| compound | symmetry | method | density of states within about 0.2 eV of the Fermi level [states/eV per atom] | mean Fermi velocity [10⁵ m/s] | spin polarisation near the Fermi level [%] | shear modulus (Hill average) [GPa] | Young's modulus (Hill average) [GPa] | elastic constant C11 [GPa] |
|---|---|---|---|---|---|---|---|---|
| Mn-Ta-Mo-Ir compound MnTaMoIr | F-43m, no. 216 | GGA-PBEsol | 0.851 | 2.751 | 64.57 | 109.5 | 286.5 | 366.5 |